First-principles data

| Crystal | System | Theory | Remark | Result |
|---|---|---|---|---|
| the reaction Al(Me-amd)I* → Al(Me-amd)* + I* on Al/Rh-terminated RhAl(110) | Me-amd: N,N'-dimethylacetamidinate | harmonic transition-state theory on r2SCAN+rVV10//rev-vdW-DF2 | the same calculation in rev-vdW-DF2 missed its lab check on barriers | log10 of the reverse rate coefficient in s⁻¹ per surface site at 300 °C, for unit coverages of the reacting species 8.5 |
| Si₂H₆(a) → SiH₃SiH₂(a) + H(a) on the Mo(110) surface with a preadsorbed silicon density of 10.7 atoms/nm² | 1.12 nm² of surface per periodic cell | harmonic transition-state theory on RPBE//rev-vdW-DF2 | - | log10 of the reverse rate coefficient in s⁻¹ per surface site at 300 °C, for unit coverages of the reacting species 2.3; reactive sticking coefficient at 300 °C (log10) -7.4 |
| SiBrCH₃* → CH₃* + SiBr* on Si-terminated C54-TiSi₂(111) | - | harmonic transition-state theory on optB88-vdW//rev-vdW-DF2 | the same calculation in rev-vdW-DF2 missed its lab check on barriers; a lower minimum than the products' lies just after the saddle | log10 of the reverse rate coefficient in s⁻¹ per surface site at 300 °C, for unit coverages of the reacting species 5.7 |
| RuOF(a) → RuO(a) + F(a) on the Ru(0001) surface with a preadsorbed zinc density of 13.8 atoms/nm² | 1.02 nm² of surface per periodic cell | harmonic transition-state theory on RPBE//rev-vdW-DF2 | the surface itself rearranges | log10 of the reverse rate coefficient in s⁻¹ per surface site at 300 °C, for unit coverages of the reacting species 6.8 |
| HCO(ads) → CH(ads) + O(ads) on Rh(111) at a CHC precoverage of 4.0 nm⁻² | 1.01 nm² of surface per periodic cell | harmonic transition-state theory on optB88-vdW//rev-vdW-DF2 | the same calculation in rev-vdW-DF2 missed its lab check on clean surfaces' barriers; the surface itself rearranges; counts from the reactant's rearranged layer | log10 of the reverse rate coefficient in s⁻¹ per surface site at 300 °C, for unit coverages of the reacting species -3.4 |
| BBB(ads) → B2(ads) + B(ads) on CoSi(100) with mixed Co/Si termination | - | harmonic transition-state theory on RPBE//rev-vdW-DF2 | the surface itself rearranges; the saddle has no imaginary mode on a rigid slab | log10 of the reverse rate coefficient in s⁻¹ per surface site at 300 °C, for unit coverages of the reacting species 7.4 |
| reaction Ru(C6H6)(chd)* → Ru(C6H6)* + chd* on Ru/Si-terminated CsCl-type RuSi(110) | chd: 1,3-cyclohexadiene | harmonic transition-state theory on RPBE//rev-vdW-DF2 | only an estimate, as no saddle converged | log10 of the reverse rate coefficient in s⁻¹ per surface site at 300 °C, for unit coverages of the reacting species -24.7; reactive sticking coefficient at 300 °C (log10) -35.7 |
| the reaction CH4* → CH3* + H* on Pt(111) | - | harmonic transition-state theory on RPBE//rev-vdW-DF2 | - | log10 of the reverse rate coefficient in s⁻¹ per surface site at 300 °C, for unit coverages of the reacting species 6.4; reactive sticking coefficient at 300 °C (log10) -10.2 |
| the reaction Ti(C2H5)CpCl2* → TiCpCl2* + C2H5* on Al-terminated Al3Ti(110) | - | harmonic transition-state theory on RPBE//rev-vdW-DF2 | the barrier may be far too high, as the path may not begin at the reactant's lowest pose | log10 of the reverse rate coefficient in s⁻¹ per surface site at 300 °C, for unit coverages of the reacting species -0.9 |
| the reaction SiFI2* → SiFI* + I* on Ni/Si-terminated NiSi(111) | - | harmonic transition-state theory on RPBE//rev-vdW-DF2 | the surface itself rearranges; an adsorbate has partly split | log10 of the reverse rate coefficient in s⁻¹ per surface site at 300 °C, for unit coverages of the reacting species 5.9 |
| *TaBr₅ + *H → *TaBr₄ + *HBr step over N-terminated ε-phase TaN(101̄1) | - | harmonic transition-state theory on rev-vdW-DF2 | this method missed its lab check on barriers; only an estimate, as no saddle converged; a reactant or product has no intact minimum | log10 of the reverse rate coefficient in s⁻¹ per surface site at 300 °C, for unit coverages of the reacting species -1.4 |
| Mo(NH₂)Br₂(ad) → Mo(HBr)(NH)Br(ad) step on the Mo/N termination of β-Mo₂N(001) | - | harmonic transition-state theory on optB88-vdW//rev-vdW-DF2 | the same calculation in rev-vdW-DF2 missed its lab check on barriers; the program warned about an electronic state; only an estimate, as no saddle converged | log10 of the reverse rate constant in s⁻¹ at 300 °C 9.6 |
| reaction Al(C2H5)(hfac)* → Al(C2H5)* + hfac* on Al-terminated θ-CuAl2(001) | hfac: hexafluoroacetylacetonate | harmonic transition-state theory on optB88-vdW//rev-vdW-DF2 | the same calculation in rev-vdW-DF2 missed its lab check on barriers; the surface itself rearranges; no saddle was found on the path | log10 of the reverse rate coefficient in s⁻¹ per surface site at 300 °C, for unit coverages of the reacting species 6.0 |
| the reaction AlH(CH3)2* → Al(CH3)2* + H* on Al/Ni-terminated NiAl(110) precovered with 12.8 Al per nm² | 0.94 nm² cell | harmonic transition-state theory on RPBE//rev-vdW-DF2 | an adsorbed state may be short-lived; the surface itself rearranges | log10 of the reverse rate coefficient in s⁻¹ per surface site at 300 °C, for unit coverages of the reacting species 13.1 |
| the reaction SiH2I* → SiHI* + H* on Ni-terminated δ-Ni2Si(100) (axes b < a < c) | - | harmonic transition-state theory on RPBE//rev-vdW-DF2 | - | log10 of the reverse rate coefficient in s⁻¹ per surface site at 300 °C, for unit coverages of the reacting species 10.5 |
| Ti(NH₂)(HI)I₃* → Ti(NH₂)I₃* + HI* on N/Ti-terminated TiN(100) | - | harmonic transition-state theory on optB88-vdW//rev-vdW-DF2 | the same calculation in rev-vdW-DF2 missed its lab check on barriers; the path may rise further; only an estimate, as no saddle converged | log10 of the reverse rate coefficient in s⁻¹ per surface site at 300 °C, for unit coverages of the reacting species 1.5 |